According to PET-OMAD-S (machine-learned potential), Ag2AlGaTe4 (#82) has an isotropic aggregate VS of 1.713 km/s and a Debye characteristic temperature from elastic data of 184.2 K.

At the r²SCAN level, Ba4F4BrClI2 (I4mm) shows an isotropic aggregate VS of 1.751 km/s and a Debye characteristic temperature from elastic data of 192.0 K.

According to PET-OMat-S (machine-learned potential), Y3ScPt4Bi4 (#215) has an isotropic aggregate VS of 1.981 km/s and a Debye characteristic temperature from elastic data of 225.2 K.

According to Stillinger-Weber (force field), Cd4SeS2Te (#6) has an isotropic aggregate VS of 2.399 km/s and a Debye characteristic temperature from elastic data of 262.5 K.

According to PET-OMat-S (machine-learned potential), CuNiZn2S8 (#2) has an isotropic aggregate VS of 2.844 km/s and a Debye characteristic temperature from elastic data of 369.3 K.

At the Stillinger-Weber (force field) level, Zn4Te2SeS (#111) shows an isotropic aggregate VS of 2.506 km/s and a Debye characteristic temperature from elastic data of 286.2 K.

At the PBEsol level, CsSrCl3 (#63) shows an isotropic aggregate VS of 1.559 km/s and a Debye characteristic temperature from elastic data of 161.6 K.

At the PET-OMat-S (machine-learned potential) level, CuRu3 (#221) shows an isotropic aggregate VS of 2.841 km/s and a Debye characteristic temperature from elastic data of 398.6 K.

At the PBEsol level, BeGeAsP (#24) shows an isotropic aggregate VS of 3.724 km/s and a Debye characteristic temperature from elastic data of 463.4 K.

According to Stillinger-Weber (force field), Cd2HgZn2Te5 (#8) has an isotropic aggregate VS of 1.758 km/s and a Debye characteristic temperature from elastic data of 185.4 K.

At the PBEsol level, In2Ga2AlP5 (#160) shows an isotropic aggregate VS of 3.165 km/s and a Debye characteristic temperature from elastic data of 373.0 K.

According to MACE-MPA-0 (machine-learned potential), InGaAl2O6 (R3) has an isotropic aggregate VS of 4.203 km/s and a Debye characteristic temperature from elastic data of 647.8 K.

At the SevenNet-l3i5 (machine-learned potential) level, CsRb3K2Br6 (#65) shows an isotropic aggregate VS of 1.238 km/s and a Debye characteristic temperature from elastic data of 124.2 K.

According to SevenNet-0 (machine-learned potential), Cs3KP2O6F2 (#31) has an isotropic aggregate VS of 1.627 km/s and a Debye characteristic temperature from elastic data of 196.9 K.

According to Stillinger-Weber (force field), Cd4HgSTe4 (#44) has an isotropic aggregate VS of 1.812 km/s and a Debye characteristic temperature from elastic data of 190.3 K.

At the PBEsol level, CoNiB2 (Amm2) shows an isotropic aggregate VS of 4.312 km/s and a Debye characteristic temperature from elastic data of 726.1 K.